Al3Co4Si4 (space group I-43m, cubic) was studied in MACE-MPA-0 (machine-learned potential), where its volume equals 14.0 Å³ per atom.
Nb4Co3Ir (space group I4/mmm, tetragonal) (uniaxial [110] strain of -1.5%) was studied in HSE06, where its volume equals 14.2 Å³ per atom.